monoclinic HfO2 in P21/c, Sr on Hf's site next to Ta on Hf's site, charge -2, spin 1/2, about C1 symmetry, nucleus: Ta with 7 O at 1.94 to 2.29 Å, part of the defect and with the most spin by PBEsol on HSE06 geometries (remark: transition-metal guests' couplings missed their lab check; the orbital term is left out, and may be large; the isotropic part lacks core polarization) -> ¹⁸¹Ta anisotropic hyperfine parameter b (A∥ = a + 2b) -60.7 MHz